First-principles data

formula, system, functional, remark, result
a-InZnO (In:Zn = 5:1), "In atom (bonded to 5 O; to 6 O without the defect; 2.50 Å from the defect) at an O vacancy with one H 4.1 Å away (charge +1; as H on metal; the missing O was bonded to 4 In; the metals nearest to the vacant site are In at 2.2 Å, In at 2.3 Å, In at 2.5 Å, In at 2.7 Å and Zn at 2.9 Å)", r2SCAN meta-GGA, "such values missed their lab check, which had only other elements; a learned potential made the glass; the sign means little, as η is near 1", quadrupole coupling C_Q of ¹¹⁵In -235 MHz; field-gradient asymmetry η 0.95
perovskite cell of 8 BaZrO₃ units with co-substitution of 1 Zr by Ta and 1 O by N, "minimum-energy configuration among those sampled, fully optimized, P4 symmetry, a ≤ b ≤ c in pseudocubic notation, monodomain, clamped-cell response at 0 K", DFT-LDA, the same calculation in r2SCAN+rVV10 missed its lab check, mean static permittivity 53.0; static permittivity along a 55.6; static permittivity along b 55.6; static permittivity along c 47.9
"Si–O bond scission in aqueous Si(OH)₃-OSiH₃, a molecular model of SiO₂, by H2O with the aid of H₃PO₄", "3 added explicit waters, c(etchant) = 1 mol/L, along the associative path", r²SCAN-D4/SMD//B3LYP-D4, this method missed its lab check, "Gibbs energy of the third intermediate relative to the separated reactants (adduct, 25 °C) 62.7 kJ/mol"
a-InGaZnO₄ (cooling rate 3 K/ps), "O atom (bonded to 2 In and 1 Zn; 3.59 Å from the defect) at an O vacancy with one H 2.2 Å away (charge -1; as H on metal; the missing O was bonded to 1 In, 1 Ga and 2 Zn; the metals nearest to the vacant site are Ga at 1.7 Å, Zn at 1.8 Å, Zn at 2.3 Å, In at 2.4 Å and Zn at 2.9 Å)", r2SCAN meta-GGA, "not checked against measurements; a learned potential made the glass; metals trap two of the electrons, and in HSE06 such forms are almost never as stable as charge +1; without the cell's charged background, about 0.2 eV higher per unit of positive charge; with the core hole its sign may differ", initial-state O 1s binding-energy shift (relative to its element's mean in the defect-free film) -0.61 eV; initial-state O 1s binding-energy shift (relative to the same atom without the defect) -0.19 eV